According to r²SCAN, Sc8O7 (Fm-3m) has a shear modulus of 85 GPa and a Young's modulus of 218 GPa.
According to r2SCAN+rVV10, orthorhombic CaY₂BiTe₂ (Immm, #71) has a shear modulus of 33.3 GPa and a Young's modulus of 83.1 GPa.
According to r2SCAN+rVV10, tetragonal Cu₂WSe₄ (I4̄2m, #121) has a shear modulus of 19 GPa and a Young's modulus of 48 GPa.
According to r2SCAN+rVV10, cubic Ni₂TaAl (Fm3̄m, #225) has a shear modulus of 68 GPa and a Young's modulus of 186 GPa.